{"formula": "gas-phase reaction MoOF4 + Si(NH2)4 → Mo(NHSi(NH2)3)(OH)F4", "case": "second reactant: a molecular model of an amino group; surface modeled: silicon nitride", "xc": "r2SCAN-D4//ωB97X-D3(BJ)", "remark": "not checked against measurements; the new group bends back onto the metal, which a surface may not allow; a species has a lower, rearranged form", "enthalpy change from reactants to products at 298 K [kJ/mol]": 20.5}
{"formula": "gas-phase reaction Sc(OH)2Br + H2O → Sc(OH)3 + HBr", "xc": "PBE0-D3(BJ)//ωB97X-D3(BJ)", "remark": "the same calculation in ωB97M-V missed its lab check on transition metals' reaction enthalpies; a structure keeps a stray imaginary mode", "enthalpy change from reactants to products at 298 K [kJ/mol]": 56.8}
{"formula": "gas-phase reaction ZrCl4 + PH3 → Zr(PH2)Cl3 + HCl", "xc": "r2SCAN-D4//ωB97X-D3(BJ)", "remark": "the same calculation in ωB97M-V missed its lab check on transition metals' reaction enthalpies", "enthalpy change from reactants to products at 298 K [kJ/mol]": 141.8}
{"formula": "vapor-phase ligand metathesis of Ga(CH3)3 with GeH4 giving GaH(CH3)2 and GeH3CH3", "xc": "PBE0-D3(BJ)//ωB97X-D3(BJ)", "remark": "not checked against measurements", "enthalpy change from reactants to products at 298 K [kJ/mol]": 4.4}